* LuRu2Si2 [I4/mmm], Ni substituting for Si, 1 in 10: optB88-vdW (remark: doubtful: it includes the strain energy of another functional's geometry) ΔE_sub 2.13 eV
* C4Si2TaW [P3m1, trigonal], N on the C site (next to 3 Si and 1 Ta), sublattice concentration 1/16: DFT (r2SCAN) ΔE_sub -1.43 eV
* IrO2 [P4_2/mnm, tetragonal], Ga on the Ir site, sublattice concentration 1/8: DFT (PBEsol) ΔE_sub -2.63 eV
* Al4MgO8Zn [I-4m2, tetragonal], Pb on the Al site, sublattice concentration 1/8: DFT (PBEsol) ΔE_sub 7.93 eV
* CaMnSi [P4/nmm, tetragonal], Ge on the Si site, sublattice concentration 1/8: DFT (PBE) ΔE_sub 0.05 eV
* NbSe2Te2W [P-6m2, hexagonal], Sb on the W site, sublattice concentration 1/4: PBE+D3(BJ) ΔE_sub 2.74 eV
* 2H-MoS2, Bi on the Mo site, sublattice concentration 1/8: PBE+D3(BJ) ΔE_sub 6.31 eV
* BaHg [Pm-3m, cubic], Cd on the Hg site, sublattice concentration 1/16: PET-MAD-S 1.6 (machine-learned potential) ΔE_sub 0.44 eV